Simulation summary

F/Si(110) at a coverage of one F on every top-layer Si atom, etch step F2(g) → F (on the site's own Si and its neighbour Si) + F (on the site's own Si), with the surface's Si-Si parted (the first reaction of F2 near the Si-Si back bond of (*Si)(*SiF)SiF2; once the site has reacted with 1 F2), 1.25 nm² cell by HSE06-D3(BJ)//r²SCAN+rVV10 (remark: not checked against measurements) → adsorption energy before reaction (negative if bound) -0.05 eV, reaction energy (from the separated reactants to the product) -6.92 eV
Mo(CH3)Cl4* + H* -> MoCl4* + CH4* on Mo (111) by r²SCAN+rVV10//rev-vdW-DF2 (remark: the same calculation in rev-vdW-DF2 missed its lab check; the path may rise further; a lower minimum lies just before the saddle; only an estimate, as no saddle converged; further bonds break past the saddle; the top lies below the separated reactants or products) → activation barrier from the separately adsorbed reactants 0.21 eV
H2O2 oxidation of the Si–H bond of the Si model cluster SiH(SiH3)2–H in water, no further explicit waters, etchant at 1 mol/L, one-step oxidation by DLPNO-CCSD(T)/CBS//B3LYP-D4 plus ωB97M-V/SMD solvation (remark: this method missed its lab check; the change with temperature is unreliable; another saddle is lower in this method) → log10 of the Eyring rate per bond in s⁻¹ (80 °C, 1 mol/L of etchant) -14.6
reaction Cu(hfac)(cod)(g) + 3 Al(CH3CH(CH2)CH3)3(g) → CuAl2(s) + Al(CH3CH(CH2)CH3)2(hfac)(g) + cod(g) + 7/2 CH3CH(CH3)CH3(g) + 7/2 CH3C(CH2)CH3(g), cod: 1,5-cyclooctadiene, hfac: hexafluoroacetylacetonate by ωB97M(2) with measured sublimation enthalpies and rev-vdW-DF2's formation energy of the solid (remark: the same calculation in ωB97M-V missed its lab check) → reaction enthalpy at 298 K -1.85 eV
zincblende indium monophosphide, nearest-neighbor P_{In}–P_{In} pair, charge +2, atom: P with 4 P at 2.22 to 2.67 Å, part of the defect by PBEsol ΔSCF on r²SCAN geometries (remark: such values missed their lab check, which had only other elements; one k-point can split like atoms by about 0.3 eV) → core-level P 2p binding-energy shift (relative to the perfect crystal) 2.14 eV
wurtzite aluminium nitride (No. 186), nearest-neighbor Si_{Al}–Li_{Al} pair, charge 0, spin 1/2, about C1 symmetry, nucleus: Si with 4 N at 1.71 to 1.80 Å, part of the defect, 3.78 Å from the atom with the most spin by HSE06 → net spin on the atom (in its Voronoi cell) 0.000 electrons
Ni(acac) adsorbed on Al-terminated NiAl(100), acac: acetylacetonate by rev-vdW-DF2 → shortest bond from adsorbate Ni to surface Al 2.33 Å, shortest bond from adsorbate Ni to surface Ni 2.74 Å, shortest bond from adsorbate O to surface Al 1.76 Å, shortest bond from adsorbate C to surface Al 2.08 Å, longest C-C bond length within the adsorbate 1.54 Å, Ni-O bond length within the adsorbate 2.12 Å
amorphous InGaZnO_x (In/Ga/Zn molar ratio 2/3/1), O atom (bonded to 1 In and 3 Ga; to 1 In and 2 Ga without the defect; 2.67 Å from the defect) at an O vacancy with one H 6.0 Å away (charge -1; as H on metal; the missing O was bonded to 1 In and 2 Ga; the metals nearest to the vacant site are In at 2.0 Å, Zn at 2.3 Å, Ga at 2.5 Å, Ga at 3.0 Å and In at 3.1 Å) by r²SCAN (remark: such values missed their lab check; a learned potential made the glass; it may ionize in a larger cell; metals trap two of the electrons, and in HSE06 such forms are almost never as stable as charge +1) → quadrupole coupling C_Q of ¹⁷O -2.39 MHz, field-gradient asymmetry η 0.60
bare NiSi(010), in the setting Pnma, whose b is the shortest axis, F atom (in F4Ta; bonded to Ta; one of 3 alike) of reacted TaF5 (split into F4Ta (on Si) and F (on Si)), coverage 0.89 per nm² by PBEsol ΔSCF on r²SCAN+rVV10 geometries (remark: not checked against measurements; the thin slab distorts; the surface is metastable, as it has a lower form; other products may be lower) → core-level F 1s binding-energy shift (relative to F bonded to Ta in gaseous TaF5, a mean over 5 such atoms, after adding the adsorbate-free surface's work function) -3.19 eV
cobalt monosilicide (No. 198), H interstitial migration, no tunneling, under 1 bar of H2, as if the solution stayed dilute and no compound formed by PBEsol + harmonic transition-state theory on rescaled r²SCAN geometries and vibrations (remark: not checked against measurements; one hop wasn't confirmed by a DFT saddle, so a barrier may be higher) → log10 of the permeability in atoms/(m s) (100 °C) -3.0, log10 of the permeability in atoms/(m s) (400 °C) 7.0, log10 of the permeability in atoms/(m s) (800 °C) 11.6
Ir(C2H4)2(acac) on Ir(111) with 5.0 C2H5 nm⁻² preadsorbed, 1.61 nm² cell, acac: acetylacetonate by rev-vdW-DF2 → longest Ir-C bond length within the adsorbate 2.12 Å, longest C-C bond length within the adsorbate 1.50 Å, longest Ir-O bond length within the adsorbate 2.05 Å, C-O bond length within the adsorbate 1.29 Å
amorphous InGaZnO_x (In/Ga/Zn molar ratio 3/1/1), O atom (bonded to 2 In, 1 Ga and 1 Zn at 1.90 to 2.33 Å), defect-free, quenched sample 8 by r²SCAN with semicore states (remark: such values missed their lab check; a learned potential made the glass) → quadrupole coupling C_Q of ¹⁷O 2.92 MHz
α-quartz SiO2 (P3221), Hf on Si's site next to Sn on Si's site, charge -1, spin 1/2, about C1 symmetry, nucleus: O with 1 Si at 1.58 Å and 1 Sn at 2.02 Å, 2.02 Å from the atom with the most spin by DD-PBE0 on HSE06 geometries (remark: a lower, rearranged state exists) → isotropic ¹⁷O hyperfine coupling a -129 MHz, axial ¹⁷O hyperfine coupling b (A∥ = a + 2b) -25.0 MHz, quadrupole coupling eQVzz/h of ¹⁷O 4.00 MHz, net spin on the atom (in its Voronoi cell) 0.154 electrons
Ru(0001), with a quarter layer of O in hcp hollows (2×2), C atom (in C6H8Ru; bonded to 2 H and 2 C; one of 2 alike) of reacted (benzene)(1,3-cyclohexadiene)ruthenium (split into C6H8Ru (on O and Ru) and C6H6 (with no bond to the surface)), coverage 0.99 per nm² by PBEsol ΔSCF on r²SCAN+rVV10 geometries (remark: its lab check passed, but had no case like this; other products may be lower) → core-level C 1s binding energy (from the Fermi level, calibrated to one measured line) 284.90 eV
surface reaction Ti(CH3)Cl3_ads → Ti(CH2)Cl3_ads + H_ads on C54-type TiSi2(131) terminated by both Si and Ti atoms (axis convention a < b < c) by RPBE//rev-vdW-DF2 (remark: this method puts whole depositions too far uphill) → reaction energy (each species adsorbed separately) -0.04 eV
amorphous In-Ga-Zn oxide (In:Ga:Zn = 3:2:1), O atom (bonded to 1 In and 2 Zn; 3.25 Å from the defect) at interstitial H (charge -1; as H on metal; nearest metals Ga at 1.6 Å, In at 2.3 Å, Zn at 2.7 Å, In at 2.8 Å and In at 3.3 Å) by r²SCAN (remark: not checked against measurements; a learned potential made the glass; usually not the lowest form at this charge; without the cell's charged background, about 0.2 eV higher per unit of positive charge; with the core hole its sign may differ) → initial-state O 1s binding-energy shift (relative to its element's mean in the defect-free film) -0.25 eV, initial-state O 1s binding-energy shift (relative to the same atom without the defect) 0.03 eV